DFT results

| formula | system | functional | remark | lowest of the three normal-mode frequencies of boron in a rigid host [cm⁻¹] | middle of the three B normal-mode frequencies in a rigid host [cm⁻¹] | highest of the three normal-mode frequencies of boron in a rigid host [cm⁻¹] |
|---|---|---|---|---|---|---|
| additional B atom in a-Al60Ti40 | in one cell, at the most stable site, with nearby atoms Al 2.18, Al 2.23, Ti 2.34, Ti 2.38, Ti 2.41, Al 2.42, Ti 2.42, Al 2.44 Å away | DFT (r2SCAN) | a most stable site has a host atom moved to another place, and a lower one may have been missed; a learned potential made the glass | 328 | 426 | 548 |